Within r2SCAN ΔSCF on r2SCAN+rVV10 geometries, an S atom (bonded to 4 W of the surface) of reacted SOCl2 (split into S (on W), O (on W) and 2 × Cl (on W)) on bare W(110) (coverage 0.88 per nm²) (remark: its lab check passed, but had no case like this; other products may be lower) is found to have a S 2p3/2 core-level binding energy relative to E_F (calibrated against one experimental peak) of 161.92 eV.
Within r2SCAN ΔSCF on r2SCAN+rVV10 geometries, an S atom (bonded to 4 F, and to Cu of the surface) of intact adsorbed SF4 on bare Cu(111) (coverage 1.14 per nm²) (remark: its lab check passed, but had no case like this) is found to have a S 2p3/2 core-level binding energy relative to E_F (calibrated against one experimental peak) of 167.87 eV.
An S atom (bonded to H and C, and to Ti of the surface) of intact adsorbed MeSH on bare (101) surface of anatase TiO2 (surface coverage 0.86 nm⁻²) was studied in PBEsol ΔSCF on r2SCAN+rVV10 geometries (remark: its lab check passed, but had no case like this), where its binding energy E_b of the sulfur 2p3/2 level with respect to the vacuum level of the surface without adsorbates (calibrated to one measured line) equals 169.21 eV.
Within r2SCAN ΔSCF on r2SCAN+rVV10 geometries, an S atom (bonded to 2 H, and to Hf of the surface) of intact adsorbed H2S on fluorinated m-HfO2(-111) slab with 18.3 F atoms per nm² of surface (surface coverage 0.76 nm⁻²) (remark: its lab check passed, but had no case like this; the surface is metastable, as it has a lower form; a bond of the surface opens) is found to have a binding energy E_b of the sulfur 2p3/2 level with respect to the vacuum level of the surface without adsorbates (calibrated to one measured line) of 170.50 eV.